- ZrHfO4 (space group Pc, #7), point defect C_O, 2Hf+2Zr-coordinated O site (mean 2.19 Å), net spin polarization 1 μB in the +3 charge state and 0 μB in the +2 charge state: HSE06 hybrid DFT (remark: it has rearranged away from the named sites; the host also self-traps holes; such energies were too low in their lab check) vertical luminescence energy for valence-band hole capture, initial defect charge +2 1.79 eV, Franck-Condon photoionization energy for hole release from charge +3 4.05 eV
- RhCl(CO) adsorbed on the Rh(100) surface: rev-vdW-DF2 sum of net atomic Bader charges over the adsorbate -0.43 e, ΔΦ (after minus before adsorption) at one adsorbate per 1.16 nm² 0.21 eV, harmonic ν_max of the adsorbate 1809 cm⁻¹
- a-InGaZnO (In:Ga:Zn = 2:1:3), Ga atom (bonded to 5 O; 2.95 Å from the defect) at interstitial H (charge -1; as H on metal; nearest metals Zn at 1.6 Å, In at 1.9 Å, Zn at 2.4 Å, Zn at 2.5 Å and Ga at 2.9 Å): LAK on r²SCAN geometries (remark: such values missed their lab check; a learned potential made the glass; usually not the lowest form at this charge) ⁷¹Ga NMR quadrupolar coupling parameter C_Q 17.6 MHz
- amorphous CaMgSi2O6, reaction Si-O + HF → Si-F + H-O of one molecule with one Si-O bond, at one 1.6 Å bond picked for a low transition state, with the attacked Si bonded to 4 O, and the leaving O to 1 Si and 2 Ca at angles of 94° and 134° to the bond: PBE0-D3(BJ) on r²SCAN+rVV10 geometries (remark: barely checked against measurements; a learned potential made the glass; other bonds change too; probably about 0.2 eV too low, to judge by coupled cluster on molecules; the search is unsure in glasses with a metal; the attacked bond doesn't fully break) TS energy (relative to the isolated molecule and bare glass) -0.23 eV
- slab model of the orthorhombic Pca21 ZrO2 (001) surface (free-standing, 6 cation layers), polar axis [001], (1×2) surface cell of 53 Å² with 2 × (OH⁻ adsorbed on the P+ surface, H⁺ on the P− surface) and 2 Lu_Zr + 1 V_O, dopants at the slab center: r²SCAN+rVV10 (remark: not checked against measurements; the doped film is only metastable) mean change on doping in the bond vectors of cation layer 1, counted from the polarization's positive face 0.02 Å, mean change on doping in the bond vectors of cation layer 2, counted from the polarization's positive face 0.05 Å, mean change on doping in the bond vectors of cation layer 3, counted from the polarization's positive face 0.17 Å, mean change on doping in the bond vectors of cation layer 4, counted from the polarization's positive face 0.32 Å, mean change on doping in the bond vectors of cation layer 5, counted from the polarization's positive face 0.52 Å, mean change on doping in the bond vectors of cation layer 6, counted from the polarization's positive face 0.49 Å
- solid NiF2 (space group P42/mnm), etch reaction NiF2(s) + HBr(g) → NiFBr(g) + HF(g): r²SCAN+rVV10 ΔE_overall per atom removed 2.83 eV
- ZnGaInO4 (space group P2/m, #10), Sn_In-N_O, cation-ordered model, In site with 6 nearest-neighbour O averaging 2.19 Å, O site with 1 Ga and 3 In nearest neighbours averaging 2.15 Å, net spin moment 1 μB for charge +3 and 2 μB for charge +2, metastable structure for charge +2: HSE06 hybrid DFT (remark: it has rearranged away from the named sites; one charge is never the lowest (negative U); the pair isn't bound at some charges; one vibration describes it poorly; such barriers missed their lab check, and real ones can be far lower) classical h⁺ capture barrier (CCD curve crossing, q_initial = +2) 0.71 eV
- SiI3N(CH3)2 adsorbed on the Si-terminated HfSi(210) surface (b < c < a): RPBE//rev-vdW-DF2 (remark: the same calculation in rev-vdW-DF2 missed its lab check on binding energies; an adsorbate has partly split; some starts fell apart, so it may be short-lived) G_ads (harmonic), 10 Pa, 200 °C 0.60 eV, G_ads (harmonic), 10 Pa, 300 °C 0.87 eV, G_ads (harmonic), 10 Pa, 400 °C 1.15 eV